Simulation summary

TaSnS3Se (P3m1), Cl substituting for S (site 2 of 3), 1 in 12
functional: HSE06+D3(BJ)
average DOS within approximately ±0.4 eV of the Fermi level: 0.330 states/eV per atom